First-principles data

gaseous Te(vinyl), name: vinyltellurium
functional: binary-encounter-Bethe (BEB) theory on G0W0 levels//ωB97X-D3(BJ)
remark: this method missed its lab check
total electron-impact ionization cross section at the peak: 11.0 Å²

Mg/Ta co-substituted Pca2₁ Hf$_{0.5}$Zr$_{0.5}$O$_2$ (Mg on 6.25% of cation sites, Ta on 12.5% of cation sites), stress-free, single Hf$_{13}$Zr$_{13}$Ta$_4$Mg$_2$O$_{64}$ special quasirandom structure, collective polarization reversal through the Pbcm intermediate with oxygen crossing the cation planes
functional: PBEsol
remark: the same calculation in r2SCAN+rVV10 missed its lab check; real films switch at far lower fields
forward intrinsic coercive field (maximum-slope estimate from the switching path): 16.3 MV/cm
homogeneous-switching coercive field from the path's steepest slope, backward: 17.7 MV/cm

V_O + H near the interface of o-Hf$_{0.5}$Zr$_{0.5}$O$_2$(100) on amorphous SiO$_2$, within orthorhombic-phase Hf$_{0.5}$Zr$_{0.5}$O$_2$ at a distance of 5.9 Å from interface 1
functional: HISS
remark: one site in one model; the passivant doesn't stay bonded at the defect; its depth differs with its charge; not checked against measurements
dissociation energy for release of a free H atom, defect charge q = +2 in both initial and final states: 1.23 eV

pre-reaction adduct of Ir(Me-amd)(CO)$_2$ and SiH$_2$Cl$_2$ on the gas-phase oxidative-addition path to IrH(Me-amd)(SiHCl$_2$)(CO)$_2$, singlet; Me-amd: N,N'-dimethylacetamidinate
functional: PBE0-D3(BJ)//ωB97X-D3(BJ)
remark: not checked against measurements
enthalpy minus the summed enthalpies of the isolated reactants, all at 298 K: -24.5 kJ mol⁻¹

Al$_3$Ru$_2$ (#139), lanthanum diffusion via vacancies, on the Ru sublattice, in a pair with one Ru vacancy
functional: PBEsol on r2SCAN geometries
remark: not checked against measurements; activation energies built on it missed their lab check
migration energy in the (001) plane: 3.96 eV
E$_m$ (3D), upper bound: 8.19 eV
peak energy of the highest impurity–vacancy exchange step, measured from the most strongly bound impurity–vacancy pair: 3.96 eV

bare Rh(111), ordered monolayer of the alcohol C10H5F17O (R-OH → RO* + ½ H2, R = 1H,1H,2H,2H-perfluorodecyl), 2.68 molecules per nm², 1 per cell
functional: r2SCAN+rVV10 on rev-vdW-DF2 geometries
remark: this kind of calculation missed its lab check; such changes were mostly too negative
work function difference (coated minus uncoated): -0.64 eV

amorphous In-Zn oxide (In:Zn = 2:1), O atom (bonded to 4 In; 3.96 Å from the defect) at an O vacancy (charge 0; the missing O was bonded to 3 In; nearest metals In at 1.6 Å, In at 2.0 Å, In at 2.4 Å, Zn at 3.1 Å and In at 3.5 Å)
functional: r2SCAN
remark: not checked against measurements; a learned potential made the glass; with the core hole its sign may differ
initial-state O 1s binding energy relative to the average for oxygen in the defect-free film: -0.26 eV
initial-state contribution to the O 1s binding energy shift, referenced to the same atom with no defect present: -0.05 eV

amorphous oxide with a metal composition of In:Ga:Zn = 3:1:1, O atom (of a hydroxyl; neighbours In at 2.12 Å (which has 6 O), In at 2.28 Å (5 O); H at 0.984 Å; 0.98 Å from the defect) at interstitial H (charge -1; as a hydroxyl; nearest metals Ga at 2.4 Å, In at 2.5 Å, In at 2.6 Å, Ga at 2.9 Å and In at 3.1 Å)
functional: LAK ΔSCF on r2SCAN geometries
remark: a learned potential made the glass; it may ionize in a larger cell; metals trap two of the electrons, and in HSE06 such forms are almost never as stable as charge +1; includes a lasting rearrangement of the glass; without the cell's charged background, about 0.2 eV higher per unit of positive charge
XPS chemical shift ΔE$_b$ of the O 1s level relative to its mean in the defect-free film: 0.30 eV

HfSiO4 (I41/amd), B on Si's site next to Si on Hf's site, charge -2, spin 1/2, about Cs symmetry, nucleus: O with 1 Si at 1.61 Å and 1 Hf at 2.10 Å, 2.37 Å from the atom with the most spin, mean of 2 alike
functional: PBEsol on HSE06 geometries
¹⁷O Fermi contact term: -81.0 MHz
A$_{dip}$(¹⁷O) (A∥ = A$_{iso}$ + 2A_dip): -6.06 MHz
¹⁷O quadrupole coupling constant: -3.12 MHz
Voronoi atomic spin population ρ: 0.058 electrons

elementary step Si$_2$Cl$_6$* → 2 SiCl$_3$* on a C54-TiSi$_2$(111) slab with Si termination and 1.7 C$_6$H$_6$/nm² precoverage, cell cross-section 1.82 nm^2
functional: optB88-vdW//rev-vdW-DF2
remark: the same calculation in rev-vdW-DF2 missed its lab check on clean surfaces' barriers; only an estimate, as no saddle converged
barrier height from the adsorbed reactant to the transition state: 0.58 eV
apparent activation barrier, referenced to the gas-phase reactant: -0.41 eV

aqueous oxidation of the Si-Ge bond of Si(OH)2-Ge on an edge of a ten-atom cage cut from silicon and capped with H, as on a (100) face, with Si elsewhere (a cluster model of SiGe) by H2O2, 1 M etchant, +3 explicit H2O, multi-step oxidation
functional: LC-ωPBE-D3(BJ)/SMD//B3LYP-D4
remark: this method missed its lab check; in ωB97M-V/SMD it lies below a neighboring minimum, so is no barrier from that side
ΔG$_{TS1}$ referenced to the separate reactants (Si–O bond making and H transfer, T = 25 °C): 64.1 kJ mol⁻¹

Sb on Cu sites at the Σ9 (221)[1-10] STGB in fcc Cu, one antimony atom for every 0.39 nm² of grain boundary, elongated normal to it at 0 K with transverse dimensions constrained, 80-site bicrystal of least width 5.1 Å, boundaries separated by 12 Å, strain based on the clean bicrystal's length, positive values tensile
functional: r2SCAN
remark: not fully relaxed
normal stress σ$_n$ (ε = 15%): 10.5 GPa
normal stress σ$_n$ (ε = 18%): 8.3 GPa
normal stress σ$_n$ (ε = 21%): 7.4 GPa

amorphous In-Ga-O with In:Ga = 1:1, O atom (bonded to 2 In and 1 Ga; 2.83 Å from the defect) at an O vacancy holding one H (charge -1; as H on metal; the missing O was bonded to 1 In and 2 Ga; nearest metals Ga at 1.7 Å, In at 2.0 Å, Ga at 3.0 Å, Ga at 3.5 Å and Ga at 3.5 Å)
functional: HSE06 on r2SCAN geometries
remark: such values missed their lab check; a learned potential made the glass; it may ionize in a larger cell; metals trap two of the electrons, and in HSE06 such forms are almost never as stable as charge +1; includes a lasting rearrangement of the glass
C_Q (e²qQ/h) of ¹⁷O: 6.04 MHz

surface-hydroxylated m-HfO$_2$(-111) (2.3 OH_t and 2.3 OH_br per nm²), surface O atom (bonded to 3 Hf, and to Zr of the adsorbate; 1.1 Å below the adsorbate-free surface's top heavy atom) beside the adsorbed product of the step O-H* + ZrCp(NMe2)3 → O-Zr(C5H5)(NMe2)2* + HNMe2, adsorbed at an areal density of 0.76/nm²
functional: r2SCAN+rVV10
remark: the product may have lower forms
length of the shortest oxygen–hafnium bond: 2.20 Å
length of the longest oxygen–hafnium bond: 2.29 Å
O–Zr(ads) bond length: 2.23 Å

AlH$_2$* on Al/Ru-terminated RuAl(110)
functional: rev-vdW-DF2
remark: this method missed its lab check
E$_f$ relative to Al(s) and H$_2$(g): -1.81 eV

reaction [Mo(H$_2$O)$_6$]³⁺ + C$_2$H$_4$NO$_2$⁻ ⇌ [Mo(C$_2$H$_4$NO$_2$)(H$_2$O)$_4$]²⁺ + 2 H$_2$O in aqueous solution, ligand, in any protonation state: glycinate
functional: PBE0-D3(BJ)/SMD//B3LYP-D4 with no outer waters
remark: the same calculation in ωB97M-V/SMD missed its lab check; the method's mean absolute error on like measurements is 10.0 log units
base-10 logarithm of the binding constant K at 25 °C: 22.7